DFT results

fluorinated monoclinic HfO2(001), with 7.6 bridging F per nm², recoil ejection of Hf from the surface, kick along the outward normal to the Hf atom, which has 4 Hf-O and 2 Hf-F bonds to the surface and lies 1.13 Å below the highest atom, 1.06 nm² cell at 0 K, one trajectory after a recoil of 17.35 eV, the departing fragment being the kicked atoms with any ligands that hung on them, less any that have broken away | r2SCAN molecular dynamics (remark: may be off, as the trajectory didn't conserve energy well) | kinetic energy of the departing fragment along the surface normal at t = 13.72 fs: 14.71 eV | kinetic energy of the departing fragment along the surface normal at t = 25.44 fs: 12.10 eV | kinetic energy of the departing fragment along the surface normal at t = 41.09 fs: 9.49 eV | kinetic energy of the departing fragment along the surface normal at t = 58.63 fs: 7.22 eV | kinetic energy of the departing fragment along the surface normal at t = 76.63 fs: 4.49 eV | kinetic energy of the departing fragment along the surface normal at t = 103.55 fs: 2.30 eV